Calculations on interstitial nitrogen (N_i) diffusion in cubic NiSi2 in Fm-3m (at the highest saddle for diffusion in three dimensions, N next to 2 Si and 2 Ni) with r²SCAN yield a minimum N-Si distance of 1.65 Å, a minimum N-Ni distance of 2.09 Å, a separation of the nitrogen atom from the closest ideal N-neighboring silicon lattice site of 1.37 Å and a jump length λ of the nitrogen atom of 0.76 Å.